When a native aluminum interstitial (Al_i) in alpha-Al2O3 (R-3c) (q = -1, point group C1) is calculated with HSE06 at r²SCAN's lattice (remark: the structure may be metastable in r2SCAN), the mean distance from Al to 3 O neighbours (for the defect's Al) is 1.906 Å.